Calculated properties

compound  symmetry  functional  remark  result
K2NaAg3(CN)6  No. 162  r2SCAN  -  gap slope with pressure -228 meV/GPa; calculated gap slope with log volume 3.26 eV; calculated least direct gap slope with log volume 3.26 eV; hydrostatic bulk modulus 14.3 GPa
La3GdZr4O14  No. 166  r2SCAN  -  mean Bader charge (La) 2.17 e; mean Bader charge (Gd) 2.21 e; mean Bader charge (Zr) 2.68 e; mean Bader charge (O) -1.39 e
La2Rh4IrB4  No. 69  r2SCAN  -  mean Bader charge (La) 1.57 e; mean Bader charge (Rh) -0.44 e; mean Bader charge (Ir) -0.85 e; mean Bader charge (B) -0.13 e
NbIr5Al4  No. 123  r2SCAN  -  electrons per atom (filled shells, Nb 4d) 4.1; band centre from the Fermi level (filled shells, Nb 4d) -2.69 eV; electrons per atom (filled shells, Ir 5d) 8.1; band centre from the Fermi level (filled shells, Ir 5d) -3.65 eV; electrons per atom (filled shells, Al 3p) 2.2; band centre from the Fermi level (filled shells, Al 3p) -5.24 eV
Na2Mn(SO4)2  No. 15  r2SCAN+U  -  hole mass (along a) 3.5 m_e; hole mass (along b) 44 m_e
Cr2AlSi3  No. 99  r2SCAN  -  permittivity at 633 nm (ε1) 20; permittivity at 633 nm (ε2) 10
Cu2SbBr6  No. 12  r2SCAN+U+rVV10  -  site moments (Cu) 0.22 μB
CsGaHP3O10  No. 5  r2SCAN  -  mean Bader basin volume (Cs) 37.5 Å³; mean Bader basin volume (Ga) 6.7 Å³; mean Bader basin volume (H) 1.1 Å³; mean Bader basin volume (P) 2.9 Å³; mean Bader basin volume (O) 16.5 Å³
Ba2TiSeS3  No. 71  r2SCAN+rVV10  -  volume 26 Å³ per atom
NaCuHfSe3  Pnma  r2SCAN  -  field gradient Vzz (Na) 0.43 ×10²¹ V/m²; field gradient's asymmetry (Na) 0.06; quadrupole coupling size (Na) 1.09 MHz; highest NQR line (Na) 0.545 MHz; field gradient Vzz (Cu) 1.98 ×10²¹ V/m²; field gradient's asymmetry (Cu) 0.19
2H-LiNbS2  P63/mmc  r2SCAN  -  electron mass (in the ab plane) 0.72 m_e; electron mass (along c) 0.50 m_e
Cs8I3Br5  R-3m  HSE06  -  calculated least direct gap 5.06 eV; calculated band gap with spin-orbit coupling 4.76 eV; calculated least direct gap with spin-orbit coupling 4.76 eV
BaSrCaWO6  P222  r2SCAN  -  mean electron effective mass 1.10 electron masses
Cu2TeBr  No. 99  r2SCAN+rVV10  -  reflectance (450 nm) 16 %; reflectance (550 nm) 19 %; reflectance (633 nm) 30 %; reflectance (650 nm) 31 %
BiAm3Ru4O14  R-3m  r2SCAN  -  resistivity times mean free path along worst axis 68.6 ×10⁻¹⁶ Ω m²; spin polarisation of current 96 %
Ba2NAt  No. 166  r2SCAN+rVV10  -  formation energy -1.2 eV per atom
La5Mg4Ga  P4/mmm  r2SCAN  -  magnetisation 0.015 T; spin polarisation at Fermi level 1 %
VMo5Al2  No. 115  r2SCAN  -  nearest neighbours (V–Mo) 2.44 Å; nearest neighbours (Mo–Mo) 2.46 Å; nearest neighbours (Mo–Al) 2.72 Å
SrMgAg  No. 62  r2SCAN  -  mean Bader charge (Sr) 1.28 e; mean Bader charge (Mg) 1.00 e; mean Bader charge (Ag) -2.28 e
TmPt2Si2  No. 139  r2SCAN  elastically unstable  elastic constant (C11) 214 GPa; elastic constant (C12) 89.1 GPa; elastic constant (C13) 157 GPa; elastic constant (C33) 272 GPa; elastic constant (C44) 67.9 GPa; elastic constant (C66) -22.2 GPa
MnFePtAl  No. 216  r2SCAN  -  net magnetic moment 1.0 μB per atom
Fe4Ni  No. 87  r2SCAN  -  calculated band gap 0.0 eV
CsLiGd2O4  No. 63  r2SCAN  -  bulk modulus 93 GPa
Mg3InTe4  No. 121  r2SCAN+rVV10  -  plasma frequency 1.81 eV; rms Fermi velocity 3.19 ×10⁵ m/s; resistivity times mean free path 49.6 ×10⁻¹⁶ Ω m²; lowest plasma frequency 0.59 eV; highest plasma frequency 2.17 eV; resistivity times mean free path along best axis 34.9 ×10⁻¹⁶ Ω m²